Computed values

lithium tantalum oxide (LiTa3O8) (space group C2/c, no. 15) by MPB, on r2SCAN with the gap of HSE06 → minimum waveguide pitch (two guides, λ = 633 nm) 930 nm
wolframite indium tantalate (space group P2/c, no. 13) by MPB, on r2SCAN with the gap of HSE06 → minimum waveguide pitch (two guides, λ = 633 nm) 1014 nm